Relaxed structures from a DFT study of the step MoO2Cl2 → MoO2Cl* + Cl* on bare Al(111)

They can include metastable forms, forms that only their symmetry keeps from distorting, and reference structures, such as a clean host or a free molecule. Many lattices were held, and may come from another functional. Learned potentials proposed many of the starting structures, and made any amorphous part.

A slab (64 Al, 2 Cl, 1 Mo and 2 O atoms, net moment 0.7 μB), relaxed in r2SCAN+rVV10 with the first 32 atoms held:
69
Lattice="11.281 0 0 -5.6405 9.7696 0 0 0 20" pbc="T T F"
Al 0 1.628 4.75
Al 2.82 1.628 4.75
Al 5.641 1.628 4.75
Al 8.461 1.628 4.75
Al -1.41 4.071 4.75
Al 1.41 4.071 4.75
Al 4.23 4.071 4.75
Al 7.051 4.071 4.75
Al -2.82 6.513 4.75
Al 0 6.513 4.75
Al 2.82 6.513 4.75
Al 5.641 6.513 4.75
Al -4.23 8.956 4.75
Al -1.41 8.956 4.75
Al 1.41 8.956 4.75
Al 4.23 8.956 4.75
Al 1.41 0.814 7.053
Al 4.23 0.814 7.053
Al 7.051 0.814 7.053
Al 9.871 0.814 7.053
Al 0 3.257 7.053
Al 2.82 3.257 7.053
Al 5.64 3.257 7.053
Al 8.461 3.257 7.053
Al -1.41 5.699 7.053
Al 1.41 5.699 7.053
Al 4.23 5.699 7.053
Al 7.051 5.699 7.053
Al -2.82 8.141 7.053
Al 0 8.141 7.053
Al 2.82 8.141 7.053
Al 5.641 8.141 7.053
Al 0.001 0.013 9.336
Al 8.448 0 9.326
Al 7.023 2.425 9.347
Al 9.852 2.451 9.325
Al 5.609 4.882 9.349
Al 8.45 4.892 9.327
Al -4.228 7.334 9.349
Al -1.416 7.323 9.338
Al 1.384 7.329 9.333
Al 4.211 7.323 9.33
Al 2.815 0.025 9.35
Al 5.622 0.028 9.356
Al 1.412 2.481 9.39
Al 2.799 4.845 9.413
Al 0.01 4.876 9.363
Al 4.253 2.448 9.489
Al -0.061 1.616 11.617
Al 8.448 1.619 11.623
Al -1.46 4.066 11.612
Al 7.053 4.081 11.595
Al -0.039 6.528 11.64
Al 2.763 6.559 11.616
Al 5.647 6.585 11.618
Al -1.446 8.923 11.609
Al 1.389 8.946 11.627
Al 4.206 8.962 11.627
Al 2.734 1.591 11.69
Al -2.845 6.519 11.656
Al -4.26 8.959 11.666
Al 4.246 4.229 11.821
Al 5.674 1.577 11.938
Al 1.302 4.085 11.995
O 4.22 4.174 13.611
O 5.331 1.62 13.689
Mo 3.691 2.435 13.951
Cl 1.289 3.854 14.226
Cl 2.739 1.12 15.576

A slab (64 Al, 2 Cl, 1 Mo and 2 O atoms, net moment 0.7 μB), relaxed in rev-vdW-DF2 with the first 32 atoms held:
69
Lattice="11.281 0 0 -5.6405 9.7696 0 0 0 20" pbc="T T F"
Al 0 1.628 4.75
Al 2.82 1.628 4.75
Al 5.641 1.628 4.75
Al 8.461 1.628 4.75
Al -1.41 4.071 4.75
Al 1.41 4.071 4.75
Al 4.23 4.071 4.75
Al 7.051 4.071 4.75
Al -2.82 6.513 4.75
Al 0 6.513 4.75
Al 2.82 6.513 4.75
Al 5.641 6.513 4.75
Al -4.23 8.956 4.75
Al -1.41 8.956 4.75
Al 1.41 8.956 4.75
Al 4.23 8.956 4.75
Al 1.41 0.814 7.053
Al 4.23 0.814 7.053
Al 7.051 0.814 7.053
Al 9.871 0.814 7.053
Al 0 3.257 7.053
Al 2.82 3.257 7.053
Al 5.64 3.257 7.053
Al 8.461 3.257 7.053
Al -1.41 5.699 7.053
Al 1.41 5.699 7.053
Al 4.23 5.699 7.053
Al 7.051 5.699 7.053
Al -2.82 8.141 7.053
Al 0 8.141 7.053
Al 2.82 8.141 7.053
Al 5.641 8.141 7.053
Al 2.829 0.014 9.428
Al 5.63 0.033 9.421
Al 7.024 2.418 9.41
Al 9.862 2.442 9.364
Al 1.417 2.469 9.41
Al 2.808 4.839 9.439
Al 0.015 4.871 9.414
Al 5.606 4.868 9.436
Al 8.441 4.886 9.396
Al -1.416 7.321 9.415
Al 1.391 7.322 9.381
Al 4.222 7.31 9.416
Al 7.052 7.32 9.447
Al -5.632 9.761 9.403
Al 2.818 9.756 9.373
Al 4.25 2.454 9.511
Al 0.029 1.597 11.705
Al 8.548 1.592 11.724
Al -1.424 4.051 11.708
Al 7.083 4.059 11.734
Al -0.011 6.515 11.731
Al 2.814 6.485 11.733
Al 1.457 8.888 11.73
Al 2.855 1.626 11.804
Al -2.806 6.511 11.825
Al 5.677 6.521 11.803
Al -4.209 8.942 11.819
Al -1.399 8.938 11.769
Al 4.261 8.922 11.768
Al 5.816 1.526 12.089
Al 1.36 4.055 12.126
Al 4.267 4.155 12.175
O 5.749 1.407 13.94
Mo 4.071 2.139 14.009
O 4.172 3.964 14.012
Cl 0.841 4.181 14.272
Cl 2.485 0.864 15.096

A slab (64 Al, 2 Cl, 1 Mo and 2 O atoms, net moment 0.7 μB), relaxed in PBEsol with the first 32 atoms held:
69
Lattice="11.281 0 0 -5.6405 9.7696 0 0 0 20" pbc="T T F"
Al 0 1.628 4.75
Al 2.82 1.628 4.75
Al 5.641 1.628 4.75
Al 8.461 1.628 4.75
Al -1.41 4.071 4.75
Al 1.41 4.071 4.75
Al 4.23 4.071 4.75
Al 7.051 4.071 4.75
Al -2.82 6.513 4.75
Al 0 6.513 4.75
Al 2.82 6.513 4.75
Al 5.641 6.513 4.75
Al -4.23 8.956 4.75
Al -1.41 8.956 4.75
Al 1.41 8.956 4.75
Al 4.23 8.956 4.75
Al 1.41 0.814 7.053
Al 4.23 0.814 7.053
Al 7.051 0.814 7.053
Al 9.871 0.814 7.053
Al 0 3.257 7.053
Al 2.82 3.257 7.053
Al 5.64 3.257 7.053
Al 8.461 3.257 7.053
Al -1.41 5.699 7.053
Al 1.41 5.699 7.053
Al 4.23 5.699 7.053
Al 7.051 5.699 7.053
Al -2.82 8.141 7.053
Al 0 8.141 7.053
Al 2.82 8.141 7.053
Al 5.641 8.141 7.053
Al -0.005 0.008 9.372
Al 2.822 0.015 9.383
Al 5.624 0.033 9.401
Al 7.022 2.419 9.39
Al 9.852 2.445 9.36
Al 1.405 2.481 9.406
Al 2.799 4.844 9.441
Al 0.012 4.875 9.396
Al 5.618 4.877 9.386
Al 8.452 4.889 9.364
Al -4.227 7.334 9.392
Al -1.408 7.321 9.385
Al 1.385 7.326 9.378
Al 4.208 7.319 9.368
Al 2.799 9.764 9.366
Al 4.255 2.448 9.455
Al -0.028 1.606 11.674
Al 2.8 1.601 11.692
Al 8.466 1.615 11.697
Al -1.41 4.058 11.686
Al 7.088 4.072 11.662
Al -2.817 6.513 11.727
Al -0.011 6.499 11.719
Al 2.779 6.536 11.682
Al 5.673 6.575 11.682
Al -1.419 8.926 11.701
Al 1.394 8.944 11.714
Al 4.217 8.947 11.699
Al -4.236 8.958 11.726
Al 4.284 4.214 11.874
Al 5.677 1.583 12.111
Al 1.38 4.021 12.13
O 4.226 4.233 13.703
O 5.458 1.692 13.905
Mo 3.782 2.456 13.868
Cl 1.37 3.775 14.35
Cl 2.704 0.907 15.191
